Calculated properties

| Formula | Space group | Method | Result |
|---|---|---|---|
| Rb2TlSb | P21/m | r²SCAN+rVV10 shifted to the HSE06 gap | refractive index at long wavelengths 3.04; electronic permittivity 9.22; refractive index at 589 nm 2.90; birefringence at long wavelengths 1.024; birefringence at 589 nm 1.359; onset of direct absorption at 1 per μm 0.91 eV |
| CsNaBi | No. 2 | r²SCAN shifted to the HSE06 gap + SOC | refractive index at long wavelengths 3.17; electronic permittivity 10.1; refractive index at 589 nm 2.58; birefringence at long wavelengths 0.399; birefringence at 589 nm 0.763; onset of direct absorption at 1 per μm 0.51 eV |
| C19H17Cl2PPd | P-1 | r²SCAN+rVV10 shifted to the HSE06 gap | refractive index at long wavelengths 1.84; electronic permittivity 3.38; refractive index at 589 nm 1.89; birefringence at long wavelengths 0.146; birefringence at 589 nm 0.160; Abbe number 19 |
| SrO₂ | No. 71 | r²SCAN shifted to the HSE06 gap | refractive index at long wavelengths 1.69; electronic permittivity 2.85; refractive index at 589 nm 1.71; birefringence at long wavelengths 0.175; birefringence at 589 nm 0.181; Abbe number 54 |
| Na3Bi2ScS6 | C2/m | r²SCAN shifted to the HSE06 gap | refractive index at long wavelengths 2.70; electronic permittivity 7.31; refractive index at 589 nm 2.98; birefringence at long wavelengths 0.288; birefringence at 589 nm 0.430; Abbe number 7.0 |
| K₂HfSb₂O₆ | No. 164 | r²SCAN+rVV10 shifted to the HSE06 gap | refractive index at long wavelengths 1.88; electronic permittivity 3.52; refractive index at 589 nm 1.93; birefringence at long wavelengths 0.074; birefringence at 589 nm 0.089; Abbe number 23 |
| Sr₅Bi₂O₂ | No. 123 | r²SCAN shifted to the HSE06 gap + SOC | refractive index at long wavelengths 2.81; electronic permittivity 7.90; refractive index at 589 nm 2.99; birefringence at long wavelengths 0.297; birefringence at 589 nm 0.035; onset of direct absorption at 1 per μm 0.86 eV |
| Cs2Rh3S4 | Fmmm | r²SCAN+rVV10 shifted to the HSE06 gap | refractive index at long wavelengths 2.63; electronic permittivity 6.93; refractive index at 589 nm 3.04; birefringence at long wavelengths 0.368; birefringence at 589 nm 0.656; onset of direct absorption at 1 per μm 2.04 eV |
| K₂LiVO₄ | No. 36 | r²SCAN shifted to the HSE06 gap | refractive index at long wavelengths 1.73; electronic permittivity 3.01; refractive index at 589 nm 1.77; birefringence at long wavelengths 0.017; birefringence at 589 nm 0.018; Abbe number 33 |
| Sr3CaSe4 | Cmmm | r²SCAN+rVV10 shifted to the HSE06 gap | refractive index at long wavelengths 2.19; electronic permittivity 4.81; refractive index at 589 nm 2.30; birefringence at long wavelengths 0.001; birefringence at 589 nm 0.001; Abbe number 15 |
| CuHg₂BS₄ | No. 82 | r²SCAN shifted to the HSE06 gap | refractive index at long wavelengths 2.90; electronic permittivity 8.43; refractive index at 589 nm 3.25; birefringence at long wavelengths 0.229; birefringence at 589 nm 0.386; onset of direct absorption at 1 per μm 1.27 eV |
| HgCdTe2 | R3m | r²SCAN+rVV10 shifted to the HSE06 gap | refractive index at long wavelengths 3.15; electronic permittivity 9.95; refractive index at 589 nm 3.30; birefringence at long wavelengths 0.075; birefringence at 589 nm 0.084; onset of direct absorption at 1 per μm 0.63 eV |
| Ca4SnSe5 | C2/m | r²SCAN+rVV10 shifted to the HSE06 gap | refractive index at long wavelengths 2.53; electronic permittivity 6.39; refractive index at 589 nm 2.72; birefringence at long wavelengths 0.015; birefringence at 589 nm 0.030; onset of direct absorption at 1 per μm 2.95 eV |
| C₁₈H₄CuF₁₀N₂O₄ | No. 2 | r²SCAN+rVV10 shifted to the HSE06 gap | refractive index at long wavelengths 1.69; electronic permittivity 2.87; refractive index at 589 nm 1.73; birefringence at long wavelengths 0.265; birefringence at 589 nm 0.296; Abbe number 23 |
| GaAlTeS | P3m1 | r²SCAN shifted to the HSE06 gap + SOC | refractive index at long wavelengths 2.69; electronic permittivity 7.24; refractive index at 589 nm 2.96; birefringence at long wavelengths 0.149; birefringence at 589 nm 0.132; onset of direct absorption at 1 per μm 1.90 eV |
| NaCoF6 | R-3m | r²SCAN+U shifted to the HSE06 gap | refractive index at long wavelengths 1.93; electronic permittivity 3.72; refractive index at 589 nm 2.09; birefringence at long wavelengths 0.044; birefringence at 589 nm 0.051; Abbe number 6.2 |
| Cs2BeO2 | C2/m | r²SCAN shifted to the HSE06 gap | refractive index at long wavelengths 1.71; electronic permittivity 2.94; refractive index at 589 nm 1.75; birefringence at long wavelengths 0.081; birefringence at 589 nm 0.099; Abbe number 32 |
| C₁₂H₁₀B₂N₂O₂ | No. 14 | r²SCAN+rVV10 shifted to the HSE06 gap | refractive index at long wavelengths 1.84; electronic permittivity 3.39; refractive index at 589 nm 1.91; birefringence at long wavelengths 0.251; birefringence at 589 nm 0.296; Abbe number 16 |
| RbAgBr6 | P-1 | r²SCAN+rVV10 shifted to the HSE06 gap | refractive index at long wavelengths 2.23; electronic permittivity 4.98; refractive index at 589 nm 2.68; birefringence at long wavelengths 1.291; birefringence at 589 nm 2.107; onset of direct absorption at 1 per μm 2.18 eV |
| Cs₂NaBP₂ | No. 12 | r²SCAN+rVV10 shifted to the HSE06 gap | refractive index at long wavelengths 2.22; electronic permittivity 4.94; refractive index at 589 nm 2.49; birefringence at long wavelengths 0.317; birefringence at 589 nm 0.541; onset of direct absorption at 1 per μm 2.65 eV |
| NaLi₂CrCl₆ | No. 15 | r²SCAN+U shifted to the HSE06 gap | refractive index at long wavelengths 1.73; electronic permittivity 3.00; refractive index at 589 nm 1.77; birefringence at long wavelengths 0.013; birefringence at 589 nm 0.014; Abbe number 27 |
| Ti₃Sb₂(PO₄)₆ | No. 146 | r²SCAN shifted to the HSE06 gap | refractive index at long wavelengths 1.87; electronic permittivity 3.48; refractive index at 589 nm 1.92; birefringence at long wavelengths 0.020; birefringence at 589 nm 0.026; Abbe number 22 |
| Tl₅YF₈ | No. 82 | r²SCAN shifted to the HSE06 gap | refractive index at long wavelengths 1.98; electronic permittivity 3.93; refractive index at 589 nm 2.05; birefringence at long wavelengths 0.015; birefringence at 589 nm 0.019; Abbe number 19 |
| RbMnAs₂O₇ | No. 2 | r²SCAN+U shifted to the HSE06 gap | refractive index at long wavelengths 1.77; electronic permittivity 3.12; refractive index at 589 nm 1.81; birefringence at long wavelengths 0.095; birefringence at 589 nm 0.119; Abbe number 25 |
| C14H14IN3O3S | P-1 | r²SCAN+rVV10 shifted to the HSE06 gap | refractive index at long wavelengths 1.83; electronic permittivity 3.35; refractive index at 589 nm 1.89; birefringence at long wavelengths 0.388; birefringence at 589 nm 0.451; Abbe number 20 |
| Sr₂ZnSe₃ | No. 62 | r²SCAN+rVV10 shifted to the HSE06 gap | refractive index at long wavelengths 2.36; electronic permittivity 5.55; refractive index at 589 nm 2.49; birefringence at long wavelengths 0.009; birefringence at 589 nm 0.011; Abbe number 13 |
| CaCr₂(P₂O₇)₂ | No. 1 | r²SCAN+U shifted to the HSE06 gap | refractive index at long wavelengths 1.71; electronic permittivity 2.93; refractive index at 589 nm 1.73; birefringence at long wavelengths 0.029; birefringence at 589 nm 0.033; Abbe number 48 |
| CsNa₂SbO₄ | No. 121 | r²SCAN shifted to the HSE06 gap | refractive index at long wavelengths 1.68; electronic permittivity 2.84; refractive index at 589 nm 1.71; birefringence at long wavelengths 0.010; birefringence at 589 nm 0.011; Abbe number 32 |
| Ra2MnNbO6 | I4/mmm | r²SCAN+U shifted to the HSE06 gap | refractive index at long wavelengths 2.20; electronic permittivity 4.85; refractive index at 589 nm 2.28; birefringence at long wavelengths 0.122; birefringence at 589 nm 0.164; Abbe number 18 |
| RbCrSe₂ | No. 160 | r²SCAN shifted to the HSE06 gap | refractive index at long wavelengths 2.64; electronic permittivity 6.97; refractive index at 589 nm 3.26; birefringence at long wavelengths 0.271; birefringence at 589 nm 0.632; onset of direct absorption at 1 per μm 2.14 eV |
| RuCd₂H₆ | No. 225 | r²SCAN shifted to the HSE06 gap | refractive index at long wavelengths 2.45; electronic permittivity 5.98; refractive index at 589 nm 2.54; Abbe number 22; onset of direct absorption at 1 per μm 4.33 eV; calculated onset above band gap 0.42 eV |
| C₁₈H₁₃BrS | No. 2 | r²SCAN+rVV10 shifted to the HSE06 gap | refractive index at long wavelengths 1.92; electronic permittivity 3.68; refractive index at 589 nm 2.00; birefringence at long wavelengths 0.295; birefringence at 589 nm 0.351; Abbe number 15 |